We ran HSE06 on r2SCAN+rVV10 geometries on an unsupported (001) nanosheet comprising 8 cationic layers of orthorhombic Pca21-Hf0.5Zr0.5O2 (polar c axis, alternating Hf and Zr planes, 2 H2O adsorbed on each surface per 26 Å² cell, surfaces labeled by the as-cut polarization) (remark: not checked against measurements; the film left that phase as it relaxed, and what it became depends on the search; sensitive to the arrangement of H) and found that its vacuum level of the positively polarized surface relative to the negatively polarized surface is 0.00 eV.
When an unsupported (111) nanosheet comprising 5 cationic layers of orthorhombic Pca21-HfO2 (polar axis ∥ c, double-sided HF adsorption at 4 per 45 Å² per face) is calculated with PBEsol on r2SCAN+rVV10 geometries (remark: not checked against measurements; some molecules are loosely bound and turn easily; sensitive to the arrangement of H), the vacuum level of the positively polarized surface relative to the negatively polarized surface is -2.42 eV.
We ran r2SCAN on r2SCAN+rVV10 geometries on an unsupported (011) nanosheet comprising 8 cationic layers of orthorhombic Pca21-ZrO2 (polar axis ∥ c, double-sided HCl adsorption at 3 per 38 Å² per face) (remark: not checked against measurements; it may have no barrier to the lower form; some molecules are loosely bound and turn easily; sensitive to the arrangement of H; only metastable) and found that its vacuum level of the positively polarized surface relative to the negatively polarized surface is -1.16 eV.